Computed values

PBEsol predicts that Cs$_2$TiBrI$_5$ (I4mm, No. 107) (remark: doubtful) has a m$_e$* of 1.17 m0.

PBEsol gives GeSiO$_4$ (Pc, No. 7) (+1% uniaxial strain along [010]) a m$_e$* of 0.61 m0.